First-principles data

r²SCAN+U shifted to the HSE06 gap gives Li2Fe2NpO6 (space group C2/m) a refractive index at 589 nm (perpendicular to the bc plane) of 2.11, a refractive index at 589 nm (along c) of 2.52 and a refractive index at 589 nm (along b) of 2.66.

r²SCAN+rVV10 shifted to the HSE06 gap predicts that alpha-K2ZnBr4 has a refractive index at 589 nm (along b) of 1.75, a refractive index at 589 nm (perpendicular to the bc plane) of 1.75 and a refractive index at 589 nm (along c) of 1.76.

r²SCAN+rVV10 shifted to the HSE06 gap predicts that Na3TaSe2S2 (space group Fmm2) has a refractive index at 589 nm (along a) of 2.47, a refractive index at 589 nm (along b) of 2.54 and a refractive index at 589 nm (along c) of 2.45.

r²SCAN shifted to the HSE06 gap predicts that Tl2ThF6 (space group P-62m) has a refractive index at 589 nm (across c) of 1.81 and a refractive index at 589 nm (along c) of 1.85.

r²SCAN shifted to the HSE06 gap predicts that CuHg2TeO6 (space group C2/m) has a refractive index at 589 nm (at 4° from a) of 2.27, a refractive index at 589 nm (along b) of 2.60 and a refractive index at 589 nm (nearly perpendicular to the ab plane) of 2.62.

r²SCAN+rVV10 shifted to the HSE06 gap predicts that Cs2LiPS4 (space group Fddd) has a refractive index at 589 nm (along a) of 1.99, a refractive index at 589 nm (along b) of 1.96 and a refractive index at 589 nm (along c) of 1.96.

r²SCAN+rVV10 shifted to the HSE06 gap predicts that CsCu2IBrCl (space group P2_1/m) has a refractive index at 589 nm (at 38° from a) of 1.98, a refractive index at 589 nm (along b) of 2.01 and a refractive index at 589 nm (at 20° from c) of 2.05.

r²SCAN shifted to the HSE06 gap predicts that SnPO4 (space group P2_1/c) has a refractive index at 589 nm (at 26° from c) of 1.79, a refractive index at 589 nm (at 53° from a) of 1.81 and a refractive index at 589 nm (along b) of 1.83.

r²SCAN shifted to the HSE06 gap gives Ca2AuN (space group R-3m) a refractive index at 589 nm (across c) of 4.24 and a refractive index at 589 nm (along c) of 3.78.

r²SCAN shifted to the HSE06 gap gives ZrSb(PO4)3 (space group R3c) a refractive index at 589 nm (across c) of 1.66 and a refractive index at 589 nm (along c) of 1.65.

r²SCAN shifted to the HSE06 gap predicts that Rb2U2O7 (space group P21/c) has a refractive index at 589 nm (along b) of 1.93, a refractive index at 589 nm (nearly perpendicular to the bc plane) of 1.97 and a refractive index at 589 nm (at 9° from c) of 1.98.

r²SCAN shifted to the HSE06 gap predicts that Sr3MoN4 (space group Pbca) has a refractive index at 589 nm (along a) of 2.39, a refractive index at 589 nm (along b) of 2.41 and a refractive index at 589 nm (along c) of 2.45.